Calculated properties

Q: What does scalar-relativistic MP2 give for a pair of neutral Ca and Te atoms in vacuum (energies in the center-of-mass system, collision at zero impact parameter, lowest state found) (remark: not checked against measurements)?
A: The minimum approach distance at an energy of 1000 eV is 0.607 Å and the minimum approach distance at an energy of 3000 eV is 0.415 Å.

Task: estimate the scalar-relativistic LDA result for a pair of neutral Fe and Sn atoms in vacuum (energies in the center-of-mass system, collision at zero impact parameter, lowest state found) (remark: not checked against measurements).
Answer: minimum approach distance at an energy of 1 eV 1.795 Å, minimum approach distance at an energy of 3 eV 1.721 Å, minimum approach distance at an energy of 10 eV 1.563 Å, minimum approach distance at an energy of 30 eV 1.352 Å, minimum approach distance at an energy of 100 eV 1.095 Å and minimum approach distance at an energy of 300 eV 0.847 Å

Task: estimate the scalar-relativistic PBE0 result for a pair of neutral Be and Ti atoms in vacuum (energies in the center-of-mass system, collision at zero impact parameter, lowest state found) (remark: not checked against measurements).
Answer: minimum approach distance at an energy of 1000 eV 0.2834 Å and minimum approach distance at an energy of 3000 eV 0.1627 Å

Task: estimate the scalar-relativistic CCSD(T) result for a pair of neutral Ar and Tc atoms in vacuum (energies in the center-of-mass system, collision at zero impact parameter, lowest state found) (remark: not checked against measurements).
Answer: minimum approach distance at an energy of 1 eV 2.358 Å, minimum approach distance at an energy of 3 eV 1.996 Å, minimum approach distance at an energy of 10 eV 1.637 Å, minimum approach distance at an energy of 30 eV 1.344 Å, minimum approach distance at an energy of 100 eV 1.042 Å and minimum approach distance at an energy of 300 eV 0.806 Å

Task: estimate the scalar-relativistic CCSD(T) result for a pair of neutral N and Br atoms in vacuum (energies in the center-of-mass system, collision at zero impact parameter, lowest state found) (remark: not checked against measurements; less sure, as one determinant describes the pair poorly).
Answer: minimum approach distance at an energy of 1000 eV 0.3987 Å and minimum approach distance at an energy of 3000 eV 0.2519 Å

Q: What does scalar-relativistic MP2 give for an isolated pair of neutral Si and Sn atoms (lowest electronic state found, head-on collision, by centre-of-mass energy) (remark: not checked against measurements)?
A: The minimum approach distance at an energy of 1000 eV is 0.549 Å and the minimum approach distance at an energy of 3000 eV is 0.3714 Å.

Task: estimate the scalar-relativistic CCSD(T) result for a pair of neutral Si and Lu atoms in vacuum (energies in the center-of-mass system, collision at zero impact parameter, lowest state found) (remark: not checked against measurements).
Answer: minimum approach distance at an energy of 1 eV 1.923 Å, minimum approach distance at an energy of 3 eV 1.790 Å, minimum approach distance at an energy of 10 eV 1.563 Å, minimum approach distance at an energy of 30 eV 1.312 Å, minimum approach distance at an energy of 100 eV 1.038 Å and minimum approach distance at an energy of 300 eV 0.787 Å

Q: What does scalar-relativistic Hartree-Fock give for a pair of neutral Xe and Ta atoms in vacuum (energies in the center-of-mass system, collision at zero impact parameter, lowest state found) (remark: not checked against measurements; lacks spin-orbit coupling, which matters here)?
A: The minimum approach distance at an energy of 1 eV is 2.681 Å, the minimum approach distance at an energy of 3 eV is 2.315 Å, the minimum approach distance at an energy of 10 eV is 1.961 Å, the minimum approach distance at an energy of 30 eV is 1.643 Å and the minimum approach distance at an energy of 100 eV is 1.305 Å.